DFT results

La2Co2SnGeC in Cm / DFT (r2SCAN) / field gradient Vzz (Sn) 11.9 ×10²¹ V/m² / field gradient's asymmetry (Sn) 0.93 / field gradient Vzz (Ge) 11.4 ×10²¹ V/m² / field gradient's asymmetry (Ge) 0.61 / quadrupole coupling size (Ge) 54.0 MHz / highest NQR line (Ge) 8.73 MHz
Na6HF5 in C2/m / DFT (r2SCAN) / field gradient Vzz (H) 0.00 ×10²¹ V/m²